Calculated properties

Calculations on gaseous SnClI (name: chloroiodotin) with B2GP-PLYP-D3(BJ)//ωB97X-D3(BJ) (remark: not checked against measurements; probably a little low, as the bonds to iodine come out too short) yield a vertical electron affinity of 1.45 eV and an anion vertical detachment energy of 1.78 eV. Calculations on gaseous MoF5(OH) (name: pentafluoro(hydroxo)molybdenum) with CCSD(T)//ωB97X-D3(BJ) (remark: not checked against measurements; a large triples correction) yield a vertical electron affinity of 3.11 eV and an anion vertical detachment energy of 4.28 eV. Calculations on gaseous WF2Cl2 (name: dichlorodifluorotungsten) with B2GP-PLYP-D3(BJ)//ωB97X-D3(BJ) (remark: not checked against measurements; spin-contaminated) yield a vertical electron affinity of 1.07 eV. Calculations on gaseous NiI2 (name: nickel diiodide) with ωB97M-V//ωB97X-D3(BJ) (remark: not checked against measurements; not a one-electron transition, so may not be a spectrum's first strong band; probably a little low, as the bonds to iodine come out too short) yield a vertical electron affinity of 3.38 eV and an anion vertical detachment energy of 3.46 eV. With PBE0-D3(BJ)//ωB97X-D3(BJ), we obtain for gaseous InOI (name: iodooxoindium) (remark: not checked against measurements; probably a little low, as the bonds to iodine come out too short) a vertical electron affinity of 1.07 eV and an anion vertical detachment energy of 3.00 eV. With ωB97M-V//ωB97X-D3(BJ), we obtain for gaseous CoCp2 (name: bis(cyclopentadienyl)cobalt) (remark: not checked against measurements; a ground state's spin is unsure) a vertical electron affinity of 0.27 eV and an adiabatic electron affinity of 0.84 eV. With r2SCAN-D4//ωB97X-D3(BJ), we obtain for gaseous ReS (name: rhenium monosulfide) (remark: not checked against measurements; includes a large, rough spin-orbit shift; a ground state's spin is unsure) a vertical electron affinity of 1.79 eV and an adiabatic electron affinity of 1.79 eV. With CCSD(T)//ωB97X-D3(BJ), we obtain for gaseous GeF3I (name: trifluoroiodogermane) (remark: not checked against measurements; probably a little low, as the bonds to iodine come out too short) a vertical electron affinity of 0.56 eV and an anion vertical detachment energy of 3.38 eV. With B2GP-PLYP-D3(BJ)//ωB97X-D3(BJ), we obtain for gaseous RuI2(CO)2 (name: dicarbonyldiiodoruthenium) (remark: not checked against measurements; probably a little low, as the bonds to iodine come out too short) a vertical electron affinity of 2.28 eV and an anion vertical detachment energy of 4.25 eV. With r2SCAN-D4//ωB97X-D3(BJ), we obtain for gaseous ScCl2I (name: dichloroiodoscandium) (remark: not checked against measurements; probably a little low, as the bonds to iodine come out too short) a vertical electron affinity of 1.72 eV and an anion vertical detachment energy of 2.17 eV. With B2GP-PLYP-D3(BJ)//ωB97X-D3(BJ), we obtain for gaseous Mo(CO)(N2) (name: carbonyl(dinitrogen)molybdenum) (remark: not checked against measurements; a ground state's spin is unsure; spin-contaminated; an electronic state is unsure) a vertical electron affinity of 0.38 eV. With CCSD(T)//ωB97X-D3(BJ), we obtain for gaseous AlClBr2 (name: dibromochloroaluminium) (remark: not checked against measurements) a vertical electron affinity of 0.23 eV, an adiabatic electron affinity of 1.46 eV and an anion vertical detachment energy of 2.65 eV.